DFT results

According to r2SCAN meta-GGA, B on Si's site next to interstitial Si in diamond cubic Si (Fd-3m) (net spin 1 μB at charge 0 and 0 μB at charge -1) (remark: one charge is never the lowest (negative U); such values missed their lab check) has a ΔE_rel at q = 0, initial geometry q = -1 of 0.22 eV, a Huang–Rhys factor in charge state 0, starting from the geometry of charge state -1 of 10, an effective phonon energy ħΩ in charge state 0, along the 0/-1 configuration coordinate of 22 meV, a ΔE_rel at q = -1, initial geometry q = 0 of 0.18 eV, a Huang–Rhys factor in charge state -1, starting from the geometry of charge state 0 of 9.0 and an effective phonon energy ħΩ in charge state -1, along the 0/-1 configuration coordinate of 21 meV.
At the HISS level, a Co atom occupying an Y lattice site in cubic yttrium(III) oxide (on the Y site with 6 O neighbours at a mean 2.28 Å, net spin 4 μB at charge 0 and 3 μB at charge -1) (remark: such values missed their lab check) shows a ΔE_rel at q = 0, initial geometry q = -1 of 1.26 eV, a Huang–Rhys factor in charge state 0, starting from the geometry of charge state -1 of 23, an effective phonon energy ħΩ in charge state 0, along the 0/-1 configuration coordinate of 51 meV, a ΔE_rel at q = -1, initial geometry q = 0 of 1.32 eV, a Huang–Rhys factor in charge state -1, starting from the geometry of charge state 0 of 27 and an effective phonon energy ħΩ in charge state -1, along the 0/-1 configuration coordinate of 45 meV.
According to r2SCAN meta-GGA, the complex formed by a Si atom occupying an Al lattice site and a missing Al atom in w-aluminium nitride (net spin 2 μB at charge +2 and 3 μB at charge +1, in a metastable form at charge +2) (remark: may be a broken-symmetry spin state; the spin is unsure; the pair isn't bound at some charges; one charge would lose its carrier to a band; from an extrapolated curve; such values missed their lab check) has a ΔE_rel at q = +2, initial geometry q = +1 of 0.52 eV and a Huang–Rhys factor in charge state +2, starting from the geometry of charge state +1 of 7.9.
According to HSE06 hybrid DFT, Cd on Ga's site next to a vacancy of Ga in wurtzite GaN (P63mc) (net spin 3 μB at charge -1 and 2 μB at charge -2) (remark: the spin is unsure; the pair isn't bound at some charges; such values missed their lab check) has a ΔE_rel at q = -1, initial geometry q = -2 of 0.49 eV, a Huang–Rhys factor in charge state -1, starting from the geometry of charge state -2 of 12, an effective phonon energy ħΩ in charge state -1, along the -1/-2 configuration coordinate of 34 meV, a ΔE_rel at q = -2, initial geometry q = -1 of 0.54 eV, a Huang–Rhys factor in charge state -2, starting from the geometry of charge state -1 of 12 and an effective phonon energy ħΩ in charge state -2, along the -1/-2 configuration coordinate of 37 meV.
At the r2SCAN meta-GGA level, a P atom occupying an O lattice site in monoclinic gallia (on the O site with 3 Ga neighbours at a mean 1.91 Å, net spin 0 μB at charge +3 and 1 μB at charge +2, in a metastable form at charge +3) (remark: it has rearranged away from the named sites; one charge is never the lowest (negative U); from an extrapolated curve; such values missed their lab check) shows a ΔE_rel at q = +2, initial geometry q = +3 of 1.96 eV and a Huang–Rhys factor in charge state +2, starting from the geometry of charge state +3 of 52.
At the DD-r2SCAN level, the complex formed by a B atom occupying a Si lattice site and a Ge atom occupying a Si lattice site in α-quartz silicon dioxide (P3221) (net spin 1 μB at charge -2 and 0 μB at charge -3, in a metastable form at charge -3) (remark: one charge is never the lowest (negative U); the pair isn't bound at some charges; an unsure charge correction; such values missed their lab check) shows a ΔE_rel at q = -2, initial geometry q = -3 of 2.24 eV and a ΔE_rel at q = -3, initial geometry q = -2 of 2.62 eV.
According to HISS, Mg on Si's site next to Mg on Si's site in 4H-SiC (P63mc) (on the hexagonal site of Si and the quasi-cubic site of Si, net spin 2 μB at charge 0 and 3 μB at charge -1, in a metastable form at charge 0) (remark: may be a broken-symmetry spin state; the spin is unsure; such values missed their lab check) has a ΔE_rel at q = 0, initial geometry q = -1 of 0.40 eV, a Huang–Rhys factor in charge state 0, starting from the geometry of charge state -1 of 5.9, an effective phonon energy ħΩ in charge state 0, along the 0/-1 configuration coordinate of 60 meV, a ΔE_rel at q = -1, initial geometry q = 0 of 0.42 eV, a Huang–Rhys factor in charge state -1, starting from the geometry of charge state 0 of 5.9 and an effective phonon energy ħΩ in charge state -1, along the 0/-1 configuration coordinate of 63 meV.
At the DD-r2SCAN level, a Na atom occupying an In lattice site in ZB indium(III) phosphide (net spin 0 μB at charge 0 and 1 μB at charge -1) (remark: the spin is unsure; from an extrapolated curve; such values missed their lab check) shows a ΔE_rel at q = 0, initial geometry q = -1 of 0.82 eV and a ΔE_rel at q = -1, initial geometry q = 0 of 1.84 eV.
At the DD-r2SCAN level, the complex formed by a N atom occupying an As lattice site and interstitial H in zinc-blende gallium(III) arsenide (F-43m) (net spin 1 μB at charge 0 and 0 μB at charge -1, in a metastable form at charge 0) (remark: such values missed their lab check) shows a ΔE_rel at q = -1, initial geometry q = 0 of 0.76 eV.
At the DD-r2SCAN level, the complex formed by a F atom occupying an O lattice site and a missing Zn atom in wurtzite zinc(II) oxide (P63mc) (net spin 1 μB at charge 0 and 0 μB at charge -1) (remark: such values missed their lab check) shows a ΔE_rel at q = 0, initial geometry q = -1 of 0.74 eV, a Huang–Rhys factor in charge state 0, starting from the geometry of charge state -1 of 23, an effective phonon energy ħΩ in charge state 0, along the 0/-1 configuration coordinate of 26 meV, a ΔE_rel at q = -1, initial geometry q = 0 of 0.98 eV, a Huang–Rhys factor in charge state -1, starting from the geometry of charge state 0 of 27 and an effective phonon energy ħΩ in charge state -1, along the 0/-1 configuration coordinate of 32 meV.
At the r2SCAN meta-GGA level, the complex formed by a missing O atom and a missing Zr atom in HfZrO4 (hafnium zirconate) (Pc) (on the O site with 2 Hf + 1 Zr neighbours at a mean 2.11 Å, net spin 0 μB at charge +2 and 1 μB at charge +1, in a metastable form at charge +2) (remark: a lower electronic state was found; one charge would lose its carrier to a band; from an extrapolated curve; such values missed their lab check) shows a ΔE_rel at q = +2, initial geometry q = +1 of 0.56 eV.
According to HISS, the complex formed by a B atom occupying a Si lattice site and a Si antisite on the N site in β-trisilicon tetranitride (on the N site with 3 Si neighbours at a mean 1.73 Å, net spin 0 μB at charge 0 and 1 μB at charge -1) (remark: the same atoms are lower as another defect; one charge is never the lowest (negative U); such values missed their lab check) has a ΔE_rel at q = 0, initial geometry q = -1 of 1.14 eV, a Huang–Rhys factor in charge state 0, starting from the geometry of charge state -1 of 21, an effective phonon energy ħΩ in charge state 0, along the 0/-1 configuration coordinate of 49 meV, a ΔE_rel at q = -1, initial geometry q = 0 of 1.64 eV, a Huang–Rhys factor in charge state -1, starting from the geometry of charge state 0 of 41 and an effective phonon energy ħΩ in charge state -1, along the 0/-1 configuration coordinate of 37 meV.